formula; symmetry; method; mean electron mass [m_e]
monoclinic SnZnO2; P21/m; LDA; 0.39